With r2SCAN, we obtain for neutral interstitial O in MgInAlO4 (Imma, no. 74) (supercell size: 28 atoms, reference: pure elements) a formation energy of 1.17 eV.
With PBE, we obtain for a neutral Al vacancy (next to 2 As and 2 P) in Al3PAs2 (Imm2) (30-atom cell, from the pure elements) a formation energy of 4.44 eV.
With PBE, we obtain for a neutral Ga-on-Al antisite (site 3 of 3) in ordered Ga0.5Al0.5N (Cm, no. 8) (supercell size: 48 atoms, reference: pure elements) a formation energy of 1.86 eV.
Calculations on a neutral Bi vacancy in a sheet of BiScSeTe2 (20-atom cell, from the pure elements) with PBE (remark: doubtful: it includes the strain energy of another functional's geometry) yield a formation energy of 1.38 eV.
Calculations on the neutral S vacancy in hexagonal La2O2S (supercell size: 30 atoms, reference: pure elements) with MACE-MPA-0 (machine-learned potential) yield a formation energy of 4.64 eV.
Calculations on the neutral O vacancy in LaZnPO (P4/nmm, no. 129) (biaxial ε_∥ = -2.4%, (001) plane in the ordered lattice's basis, cell size 32 atoms, μ_i at pure-element values) with PBE (remark: doubtful) yield a formation energy of 5.82 eV.
Calculations on the neutral Zr vacancy in HfZrTi2N4 (C2/m, no. 12) (supercell size: 32 atoms, reference: pure elements) with r2SCAN yield a formation energy of 2.01 eV.
With r2SCAN, we obtain for the neutral Ni vacancy in RhNiAs (P4/nmm, no. 129) (supercell size: 24 atoms, reference: pure elements) (remark: doubtful: it includes the strain energy of another functional's geometry) a formation energy of 0.21 eV.
With PBEsol, we obtain for a neutral Se interstitial in Cd10SSe9 (P1) (40-atom cell, from the pure elements) a formation energy of 1.47 eV.
Calculations on the neutral O vacancy in NaGaO2 (R-3m, no. 166) (supercell size: 28 atoms, reference: pure elements) with SevenNet-l3i5 (machine-learned potential) yield a formation energy of 5.57 eV.
With PBE, we obtain for the neutral Si vacancy (site 1 of 4) in Sn2Si4C5Ge (P3m1, no. 156) (supercell size: 36 atoms, reference: pure elements) a formation energy of -1.34 eV.
With MACE-MPA-0 (machine-learned potential), we obtain for the neutral Fe vacancy in Co4Al3Fe (Im-3m, no. 229) (supercell size: 32 atoms, reference: pure elements) a formation energy of 1.94 eV.